Simulation summary

- Ge, interstitial C, net charge: +1, unpaired electrons: 1: r2SCAN (remark: rough, as its electronic state depends on the k-points) d(C–Ge) to the closest Ge atom 1.86 angstrom, radial force constant of the shortest C–Ge pair 18.0 eV/Å², carbon–germanium separation for the 2nd to 3rd closest neighbouring germanium atoms 1.96 angstrom, C–Ge stretching force constant for the 2nd to 3rd nearest Ge atoms 11.0 eV/Å²